orthorhombic LiNaB₂C₂ (space group Pmm2, orthorhombic)
functional: LAK
ΔE_mix vs. P6̄m2 NaBC and P6̄m2 LiBC: 34.27 meV per atom